According to r2SCAN+rVV10, a bilayer of GaSe-type Ga2SSe (S-Ga-Ga-Se from the bottom) on HfS2 with its upper layer shifted 5/6 of the cell's long diagonal from AbC CbbC stacking (bottom-up site labels, anion sites upper case, layers lattice-matched by strain, AbC AccA located at 1/3) (remark: not checked against measurements) has an energy relative to AbC AccA stacking of 45.06 meV per unit cell, a vdW gap d_vdW (atomic plane to atomic plane) of 3.457 Å and an electrostatic potential of the top vacuum region relative to the bottom one of 276.7 mV.
According to LDA, a bilayer of GaSe-type Ga2SeTe (Se-Ga-Ga-Te from the bottom) on ZrSe2 in AbC BaaB stacking (stacking sequence read from the bottom up, capital letters denote anions, lattice-matched by strain) (remark: not checked against measurements; rough, as the gap is nearly or fully closed) has an energy relative to AbC AccA stacking of 19.52 meV per unit cell, a vdW gap d_vdW (atomic plane to atomic plane) of 3.019 Å, an electrostatic potential of the top vacuum region relative to the bottom one of 488.3 mV, an interlayer shear mode (SM) frequency for rigid layers of 11.8 cm-1 and a rigid-layer breathing mode frequency of 27.6 cm-1.